Sn segregated at the Σ7 (213̄0)[0001] symmetric tilt grain boundary in hcp Ru, one solute per 0.61 nm² of boundary area by PBEsol (remark: the same calculation in r2SCAN missed its lab check) → segregation energy from a substitutional site in bulk Ru (negative if bound) (most stable site) -1.64 eV